r²SCAN gives Rb2PdF6 [Fm-3m] an electron Frohlich coupling of 9.86, a hole Frohlich coupling of 22.0 and a mean longitudinal polar phonon of 22 meV.
r²SCAN gives the Ag 3d core level of L12 Cu₃Ag [Pm3̄m] (reference: silver, in space group 225) a binding energy from the Fermi level of 368.58 eV, a binding energy shift of 0.28 eV, an initial state part of the shift of 0.48 eV and a screening part of the shift of -0.20 eV.
HSE06 + SOC gives holes in BaCuSeF [P4/nmm] a highest power factor over relaxation time (300 K) of 7.5 ×10¹⁰ W/(m K² s), a highest power factor over relaxation time (600 K) of 21 ×10¹⁰ W/(m K² s) and a highest power factor over relaxation time (900 K) of 35 ×10¹⁰ W/(m K² s).
r2SCAN+rVV10 gives SbOSe [C2] (at 600 K) a cubic forces at classical thermal displacements percent of harmonic of 26, a four phonon percent of heat carrying phonons scattering of 17 and a tunnelling percent of conductivity of 13.
r²SCAN predicts that the calcium iron nitride Ca₂FeN₂ [C2/m] has a rms displacement along one axis at 0 K (Ca) of 0.047 Å, a rms displacement along one axis at 0 K (Fe) of 0.041 Å and a rms displacement along one axis at 0 K (N) of 0.058 Å.
r²SCAN predicts that the aluminum niobium oxide AlNbO₄ [P2/c] has an electron Frohlich coupling of 3.17, an electron polaron binding of 301 meV, an electron polaron mass of 4.4 m_e and a mean longitudinal polar phonon of 91 meV.
r²SCAN gives the lithium ruthenium fluoride Li₂RuF₆ [P4₂/mnm] (remark: without LO-TO splitting) a top optical phonon of 644 cm-1.
r2SCAN + SOC gives conduction electrons in strontium copper zinc oxide Sr₉Cu₂Zn₄O₁₄ [C2/m] a Seebeck coefficient at 600 K (doping 1e+18 per cm³) of -531 μV/K, a Seebeck coefficient at 600 K (doping 1e+19 per cm³) of -334 μV/K and a Seebeck coefficient at 600 K (doping 1e+20 per cm³) of -148 μV/K.